DFT results

AgCuHgGeTe4 in #82 by r²SCAN → modulus of rigidity (G) 18 GPa, elastic modulus 47 GPa
Be3TeS2 in #36 by r²SCAN+rVV10 → modulus of rigidity (G) 58 GPa, elastic modulus 142 GPa
Hf2Ti3GeO12 in #7 by r²SCAN → modulus of rigidity (G) 89 GPa, elastic modulus 232 GPa
BaPd3Sb5 in #191 by r²SCAN → modulus of rigidity (G) 7 GPa, elastic modulus 20 GPa
2H-tungsten diselenide in #194 by r²SCAN+rVV10 → modulus of rigidity (G) 38 GPa, elastic modulus 92 GPa [experiment: WSe2 (P63/mmc): Young's modulus = 258.6 GPa (monolayer)]
MoTeSe in #186 by r²SCAN+rVV10 → modulus of rigidity (G) 33 GPa, elastic modulus 80 GPa
Ni2MnS3 in #194 by r²SCAN → modulus of rigidity (G) 49 GPa, elastic modulus 126 GPa
ZnAl in #166 by r²SCAN → modulus of rigidity (G) 29 GPa, elastic modulus 78 GPa
In5Te6 in R-3m by r²SCAN+rVV10 → modulus of rigidity (G) 15 GPa, elastic modulus 40 GPa
Li16Cu5Al11 in #216 by r²SCAN → modulus of rigidity (G) 40 GPa, elastic modulus 96 GPa
MoNCl in Pmmn by r²SCAN → modulus of rigidity (G) 31 GPa, elastic modulus 76 GPa
Ga2PTe in P-3m1 by r²SCAN → modulus of rigidity (G) 19 GPa, elastic modulus 47 GPa
Fe(OH)F in #160 by r²SCAN+rVV10 → modulus of rigidity (G) 16 GPa, elastic modulus 45 GPa
DyCuCd in P-62m by r²SCAN → modulus of rigidity (G) 32 GPa, elastic modulus 85 GPa
KNa2Pb3Mg3In3Se12 in #74 by r²SCAN → modulus of rigidity (G) 29 GPa, elastic modulus 74 GPa
FeRu2Al4Si in #123 by r²SCAN → modulus of rigidity (G) 95 GPa, elastic modulus 243 GPa
TiMo2C2 in #63 by r²SCAN → modulus of rigidity (G) 128 GPa, elastic modulus 335 GPa
CuSbTeSe in #160 by GGA-PBEsol → modulus of rigidity (G) 17 GPa, elastic modulus 46 GPa
Cs2BaPbV2O8 in P21 by r²SCAN → modulus of rigidity (G) 14 GPa, elastic modulus 35 GPa
Cs2MgGeTe4 in #15 by r²SCAN+rVV10 → modulus of rigidity (G) 6 GPa, elastic modulus 17 GPa
NaTh2Si6N11 in P4bm by r²SCAN → modulus of rigidity (G) 91 GPa, elastic modulus 226 GPa
Hf2ZrTiN4 in #166 by r²SCAN → modulus of rigidity (G) 172 GPa, elastic modulus 425 GPa
ZnBe3Se4 in #156 by r²SCAN+rVV10 → modulus of rigidity (G) 46 GPa, elastic modulus 115 GPa
MnTiN2 in #13 by r²SCAN → modulus of rigidity (G) 99 GPa, elastic modulus 253 GPa
Co3RhSn3Ge3Te6 in R-3 by r²SCAN → modulus of rigidity (G) 58 GPa, elastic modulus 141 GPa
ZrMnCo4Ga2 in #166 by r²SCAN → modulus of rigidity (G) 82 GPa, elastic modulus 213 GPa
Cu2CdZnTe4 in Pmn21 by r²SCAN → modulus of rigidity (G) 12 GPa, elastic modulus 32 GPa
LiNi2Al in Fm-3m by r²SCAN+rVV10 → modulus of rigidity (G) 65 GPa, elastic modulus 167 GPa
BaCdOS in #186 by r²SCAN → modulus of rigidity (G) 22 GPa, elastic modulus 59 GPa
Ac2Po3S2 in #63 by r²SCAN → modulus of rigidity (G) 19 GPa, elastic modulus 50 GPa
Mg2SnN in #57 by r²SCAN → modulus of rigidity (G) 26 GPa, elastic modulus 70 GPa
Cu2ZrTe2Se in #12 by r²SCAN → modulus of rigidity (G) 24 GPa, elastic modulus 60 GPa